DFT results

HSE06 predicts that Mn4FePtNi4 (P4mm) has a density of states N(E) averaged over approximately E_F ± 0.2 eV of 0.190 states/eV per atom, an electron spin polarization in an energy window around E_F of 23.08 % and a maximum atom-resolved spin moment of 4.069 μB.